DFT results

Within LDA, C1 N1 Ti2 in #166 is found to have a spin-fluctuation repulsion μs of 0.06. Within LDA, Hf₂CS MAX phase is found to have a spin-fluctuation repulsion μs of 0.02. Rh2 Sc3 Y2 in #12 was studied in LDA, where its spin-fluctuation repulsion μs equals 0.51.